substrate-free Hf₀.₅Zr₀.₅O₂ film 8 cation layers thick, cut parallel to the (110) plane of the monoclinic P21/c crystal, Hf/Zr alternating plane by plane, ε_xx = ε_yy = +1.5%, unpassivated by r²SCAN+rVV10 (remark: not checked against measurements) -> effective coordination number in cation layer 7 (counted from the face with the higher vacuum level) 6.4, effective coordination number in cation layer 8 (counted from the face with the higher vacuum level) 5.3